[r²SCAN] fluorinated α-Al2O3(0001) with 15.3 bridging F per nm², recoil ejection of Al from the surface, Al atom 2.89 Å below the topmost atom, with 6 Al-O bonds to the surface, recoil along the outward surface normal, 1.37 nm² cell, 0 K: mean Al–O anchoring bond length, pre-kick = 1.92 Å, pre-recoil Bader charge QB of the Al that receives the kick = 2.51 e, mean Bader charge on the bonded O neighbors before the kick = -1.66 e